{"formula": "Au2 Bi1 In1 Pd1", "sg": "P3m1, trigonal", "xc": "DFT (r2SCAN)", "atomic volume [Å³ per atom]": 24.4}
{"formula": "Co1 Si1 Ti1", "sg": "Pnma, orthorhombic", "case": "at 2 GPa", "xc": "DFT-PBEsol", "N(E) within ~0.4 eV of EF [states/eV per atom]": 0.761}
{"formula": "Cr3 Ga1 Hf1 Se8", "sg": "R3m, rhombohedral", "case": "parallel spins", "xc": "DFT (LDA)", "highest spin moment of any atom [μ_B]": 2.646}
{"formula": "Hf2NiRh", "sg": "P4/mmm", "xc": "r²SCAN-L", "E_form [eV atom⁻¹]": -0.61}